Simulation summary

According to r²SCAN, monoclinic V₈Mn₂Co (C2/m) has a volume of 12 Å³ per atom.